- Al (Fm-3m), Br trapped at a vacancy, vacancies in equilibrium, under 1 bar each of HBr and H2, if no compound forms: DFT (r2SCAN) (remark: not checked against measurements) log10 of the solubility in Br atoms per host atom (100 °C) -41.9, log10 of the solubility in Br atoms per host atom (400 °C) -25.1, log10 of the solubility in Br atoms per host atom (800 °C) -17.2